Calculated properties

Calculations on Sn on Si's site at the threading edge (a-type) dislocation in SiC in P63mc (4H polytype, Burgers vector 1/3⟨11-20⟩, line along [0001], glide plane (1-100), lowest core structure found, one defect per 10.1 Å of line) with HSE06 on r2SCAN geometries (remark: the same calculation in r2SCAN missed its lab check in Si; may not be converged with the cell's size; a better reconstructed core would probably bind less) yield a binding energy to the dislocation (positive if they attract, charge 0) of 2.40 eV. Calculations on an unsupported 12-cation-layer Hf₀.₅Zr₀.₅O₂ (100) slab cleaved from the tetragonal P42/nmc phase (indexed on a 3.6 × 3.6 × 5.2 Å cell, Hf and Zr in alternate planes, bare) with r2SCAN+rVV10 (remark: not checked against measurements) yield a spacing between cation layers 1 and 2 (counted from the surface, mean of both faces) of 1.191 Å, a spacing between cation layers 2 and 3 (counted from the surface, mean of both faces) of 2.409 Å, a spacing between cation layers 3 and 4 (counted from the surface, mean of both faces) of 1.420 Å, a spacing between cation layers 4 and 5 (counted from the surface, mean of both faces) of 2.136 Å, a spacing between cation layers 5 and 6 (counted from the surface, mean of both faces) of 1.550 Å and a spacing between cation layers 6 and 7 (counted from the surface, mean of both faces) of 2.043 Å. With BEEF-vdW on rev-vdW-DF2 geometries, we obtain for an ordered monolayer of the alkyne C12H5F17 (R-C≡CH → RCC* + ½ H2, R = 1H,1H,2H,2H-perfluorodecyl) on bare Ir(111) (3.14 molecules per nm², 2 per cell) (remark: not checked against measurements) a work function of the uncoated surface of 5.72 eV. Calculations on the band of the Hf-H stretch of HfH bonded to two Cl and two O (one mode per cell) at the reacting site after the step O-HfCl3* + H2 → O-HfHCl2* + HCl (earlier: HfCl4 binds at O-H and loses Cl as HCl) on α-cristobalite SiO2(101) with 4.9 single silanols per nm² (1.6 nm² cell) with r2SCAN+rVV10 (remark: such values missed their lab check in r2SCAN+rVV10; the product may have lower forms) yield a harmonic wavenumber of 1680 cm-1, an anharmonic wavenumber (Morse estimate) of 1628 cm-1 and a harmonic wavenumber with D in place of H of 1194 cm-1. With rev-vdW-DF2, we obtain for Zr(CH3C(CH2)CH3)F3 adsorbed on Al-terminated D023-ZrAl3(110) a net Bader charge on the adsorbate of -1.78 e, a work function change on adsorption (one adsorbate per 1.47 nm²) of -0.12 eV and a highest harmonic wavenumber of the adsorbate of 2993 cm-1. With harmonic transition-state theory on RPBE//rev-vdW-DF2, we obtain for surface Al(CH₃)₃ splitting into Al(CH₃)₂ and CH₃, all adsorbed, on Al/Co-terminated CoAl(110) precovered with 6.6 CO per nm² (0.91 nm² cell) (remark: an adsorbed state may be short-lived; the layer rearranges into a higher form than its reference, and a lower one may exist; no saddle, as the path falls straight to the products; DFT didn't follow the whole path; the reactant is unbound in this method, so this means little) a log10 of the forward rate constant in s⁻¹ (200 °C) of 4.3, a log10 of the forward rate constant in s⁻¹ (300 °C) of 5.5 and a log10 of the forward rate constant in s⁻¹ (400 °C) of 6.3. With HSE06 hybrid DFT, we obtain for interstitial H in amorphous In-Sn oxide (In:Sn = 1:1) (remark: a learned potential made the glass; not checked against measurements; the RPA puts such levels lower in energy; some of its traps are shallow in r2SCAN, and may ionise in a larger cell) a standard deviation over sites of the transition level (+1/-1) of 0.24 eV and a standard deviation over sites of the transition level (+1/-1, after any downhill hop at each charge) of 0.24 eV. With r2SCAN+rVV10 on rev-vdW-DF2 geometries, we obtain for an ordered monolayer of the alcohol C8H18O (R-OH → RO* + H*, R = octyl, H* on a surface anion) on bare RuO2(110) (3.4 molecules per nm², 2 per cell) (remark: this kind of calculation missed its lab check; r2SCAN+rVV10's magnetism here may be an artefact; such changes were mostly too negative; without spin, though the layer may be magnetic) a change in work function on coating of -0.55 eV. With transition-state theory with Eckart tunneling on ωB97M-V//ωB97X-D3(BJ), we obtain for the gas-phase ligand exchange AlH(CH3CH(CH3)O)(CH3) + SiH4 → AlH2(CH3CH(CH3)O) + SiH3CH3 (remark: not checked against measurements) a log10 of the rate constant in cm³ molecule⁻¹ s⁻¹ (100 °C, high-pressure limit) of -30.2, a log10 of the rate constant in cm³ molecule⁻¹ s⁻¹ (200 °C, high-pressure limit) of -26.8, a log10 of the rate constant in cm³ molecule⁻¹ s⁻¹ (300 °C, high-pressure limit) of -24.6 and a log10 of the rate constant in cm³ molecule⁻¹ s⁻¹ (400 °C, high-pressure limit) of -23.0. Calculations on an O atom (neighbours Zn at 1.92 Å (which has 3 O), In at 1.99 Å (5 O), In at 2.15 Å (6 O); 2.84 Å from the defect) at interstitial H (charge -1; as H on metal; nearest metals Zn at 1.7 Å, Zn at 1.7 Å, Ga at 2.6 Å, Ga at 3.1 Å and In at 3.3 Å) in amorphous In-Ga-Zn-O (In:Ga:Zn = 1:4:1) with LAK ΔSCF on r2SCAN geometries (remark: not checked against measurements; a learned potential made the glass; usually not the lowest form at this charge; without the cell's charged background, about 0.2 eV higher per unit of positive charge) yield a core-level O 1s binding-energy shift (relative to its element's mean in the defect-free film) of -0.94 eV. Calculations on gaseous TiCl3(dmp) (name: trichloro(3-dimethylaminopropyl)titanium) with binary-encounter-Bethe (BEB) theory on Hartree-Fock orbitals with an ωB97M-V threshold (remark: not checked against measurements) yield a total electron-impact ionization cross section at 10 eV of 0.0725 Å², a total electron-impact ionization cross section at 12 eV of 0.437 Å², a total electron-impact ionization cross section at 15 eV of 2.84 Å², a total electron-impact ionization cross section at 20 eV of 8.77 Å², a total electron-impact ionization cross section at 30 eV of 17.5 Å² and a total electron-impact ionization cross section at 50 eV of 24.9 Å². Calculations on interstitial H next to interstitial N in wurtzite GaN in P63mc (net spin 0 μB at charge +2 and 1 μB at charge +1) with HSE06 hybrid DFT (remark: the pair isn't bound at some charges) yield a mass-weighted displacement ΔQ between the charge states (+2/+1) of 2.53 amu^½ Å and a largest displacement of an atom between the charge states (+2/+1) of 0.22 Å.